Computed values

| crystal | symmetry | case | method | result |
|---|---|---|---|---|
| orthorhombic NiGe | Pnma | (010) surface, 7.0 Å film | GGA-PBE | mean nearest-neighbour distance 2.348 Å; extent of the slab's atomic coordinates along the surface normal 5.234 Å; closest atom–atom distance 2.334 Å |
| hexagonal hafnium nitride | P6₃/mmc | - | AM05 | electronic density of states near the Fermi level (within about 0.2 eV) 0.261 states/eV per atom; average electron speed at the Fermi level 6.664 10⁵ m/s |
| cubic WGe(001) surface | P2₁3 | 12.5 Å thick film | GGA-PBE | mean nearest-neighbour distance 2.531 Å; extent of the slab's atomic coordinates along the surface normal 11.59 Å; closest atom–atom distance 2.508 Å |
| YScInN3 | P3m1 | neutral Y vacancy, 24-atom cell | HSE06 | calculated widest gap in the density of states around EF 1.682 eV; calculated energy of the lowest unoccupied state relative to the highest occupied state 0.000 eV; total magnetization of the cell 2.999 μB; highest spin magnetic moment among all atomic sites 0.314 μB |